Calculated properties

monoclinic VTiSrTl5S8 (P21)
functional: HSE06
calculated direct gap E_g^dir: 2.34 eV
calculated band gap including spin-orbit coupling: 2.16 eV

monoclinic BaS8 (C2/c)
functional: HSE06
calculated direct gap E_g^dir: 2.62 eV
calculated band gap including spin-orbit coupling: 2.55 eV

monoclinic Ba3CaAlO8As (Pc)
functional: HSE06
calculated direct gap E_g^dir: 4.90 eV
calculated band gap including spin-orbit coupling: 4.87 eV

Cs2ZnSn (Cmcm)
functional: HSE06
calculated direct gap E_g^dir: 0.99 eV
calculated band gap including spin-orbit coupling: 0.99 eV
density: 4.14 g/cm3
E_hull (compound itself excluded from the hull): -20 meV atom⁻¹

trigonal GaCdAsSe (P3m1)
functional: r2SCAN
calculated direct gap E_g^dir: 0.63 eV

rhombohedral Hf7Ba2O16 (R-3)
functional: HSE06
calculated direct gap E_g^dir: 5.93 eV

Zn2GeO4 (R-3)
functional: HSE06
calculated direct gap E_g^dir: 4.05 eV
density: 4.72 g/cm3
E_hull (compound itself excluded from the hull): -47 meV atom⁻¹
expt.: band gap = 4.9 eV (300 K), density = 4.823 g/cm³ (R-3)

orthorhombic Cu4LaRbO8 (Pban)
functional: HSE06
calculated direct gap E_g^dir: 2.58 eV
density: 4.83 g/cm3
E_hull (compound itself excluded from the hull): 113 meV atom⁻¹

rhombohedral AlBe3CuO5 (R3m)
functional: HSE06
calculated direct gap E_g^dir: 3.92 eV

CaB2O4 (P63)
functional: HSE06
calculated direct gap E_g^dir: 7.83 eV

Cs2NaCoPd3Te6 (R-3m)
functional: r2SCAN
calculated direct gap E_g^dir: 0.91 eV

tetragonal Sr8As5Br (I-4)
functional: HSE06
calculated direct gap E_g^dir: 1.89 eV

orthorhombic AlTeBr (Pnnm)
functional: HSE06
calculated direct gap E_g^dir: 3.68 eV

MgHgO2 (R-3m)
functional: HSE06
calculated direct gap E_g^dir: 3.76 eV
calculated band gap including spin-orbit coupling: 3.18 eV
density: 7.95 g/cm3
E_hull (compound itself excluded from the hull): 16 meV atom⁻¹

rhombohedral Pt3NiP8 (R-3)
functional: HSE06
calculated direct gap E_g^dir: 1.34 eV

Ca4MgAl10C10 (R3m)
functional: HSE06
calculated direct gap E_g^dir: 1.76 eV